First-principles data

r2SCAN+rVV10 predicts that the reaction H* + H* → H2(g) (recombinative desorption) at neighbouring atoms of two dimers in one row (Ge-H and Sn-H) on Ge(001) surface with a 2×1 surface unit cell and H termination (surface supercell of 2.56 nm²) has a R(H-H) in the transition-state geometry, new bond of 1.01 angstrom, a TS bond length of the Ge–H bond that is cleaved of 1.82 angstrom, a TS bond length of the Sn–H bond that is cleaved of 2.03 angstrom and a lower bound on ν_imag at the transition state of 618 cm^-1.